Computed values

- Cu3Cd2In3Si4S16 [P-4]: DD-r2SCANH with spin-orbit coupling offset of the lowest direct gap above the band gap computed with DD-r²SCANH 0.17 eV